DFT results

When ThAgAsO [R-3m] is calculated with r2SCAN, the D_calc is 9.08 g/cm³, the formation energy with respect to competing phases is 119 meV per atom and the cohesive energy per atom is 5.54 eV/atom.

When LiGaS2 [I-42d] is calculated with r2SCAN+rVV10, the elastic shear modulus is 24 GPa and the E is 62 GPa.

We ran r2SCAN on the (101) facet of FeB-type YPt and found that its work function φ is 2.69 eV.

We ran r2SCAN on MgZr3N [Pm-3m] and found that its D_calc is 5.62 g/cm³, its formation energy with respect to competing phases is 34 meV per atom, its cohesive energy per atom is 5.52 eV/atom and its DOS at E_F is 0.46 per eV per atom.

When SrLaZnTaO6 [P2_1] is calculated with r2SCAN, the elastic shear modulus is 65 GPa and the E is 170 GPa.

When sodium niobium nitride (NaNbN2) [I-42d] is calculated with r2SCAN, the heat of formation is -0.97 eV/atom.

We ran r2SCAN+rVV10 on potassium actinium telluride (KAcTe2) [R-3m] and found that its atomic volume is 40.7 Å3/atom.

We ran r2SCANh on Zn2SnSiP4 [I-4] and found that its theoretical smallest valence-to-conduction band separation at the same k-point is 2.24 eV, its theoretical fundamental gap including spin–orbit effects is 1.98 eV, its D_calc is 4.03 g/cm³ and its formation energy with respect to competing phases is 9 meV per atom.

We ran r2SCAN on the (301) facet of calcium neodymium osmium silicide (CaNd2Os3Si9) [Fmm2] and found that its γ_surf is 1.47 J/m^2.

When the (0001) surface of Ni3Ga2Si3 [R-3m] (no spin) is calculated with r2SCAN, the γ_surf is 1.29 J/m^2.

When Ba2SrBeO4 [P-3c1] is calculated with HSE06, the theoretical smallest valence-to-conduction band separation at the same k-point is 4.45 eV.

We ran PBEsol on the Y-Tc-Ir compound Y2Tc3Ir [P6_3/mmc] and found that its D_calc is 10.38 g/cm³ and its DOS at E_F is 0.59 per eV per atom.

We ran r2SCAN+rVV10 on Na2Li8Cu19 [P-3m1] and found that its D_calc is 5.32 g/cm³, its formation energy with respect to competing phases is 54 meV per atom, its cohesive energy per atom is 3.18 eV/atom and its DOS at E_F is 0.31 per eV per atom.

We ran HSE06 with spin-orbit coupling on Na2BaPb2TeSe3 [R3m] and found that its theoretical bandgap is 1.51 eV.

When Ba5Sc6O14 [Cmc21] is calculated with r2SCAN, the elastic shear modulus is 17 GPa and the E is 48 GPa.

When rubidium lithium scandium oxide (RbLi2Sc3O6) [P2/m] is calculated with HSE06, the theoretical bandgap is 5.12 eV.